{"formula": "a-CaMgSi2O6", "case": "reaction Ca-O + NH3 → Ca-NH2 + H-O of one molecule with one Ca-O bond, lowest of all such bonds tested", "xc": "PBE0-D3(BJ) on r2SCAN+rVV10 geometries", "remark": "barely checked against measurements; a learned potential made the glass; probably about 0.2 eV too low, to judge by coupled cluster on molecules; the search is unsure in glasses with a metal; the attacked bond doesn't fully break", "transition-state energy (relative to the free gas and the empty glass) [eV]": 0.57}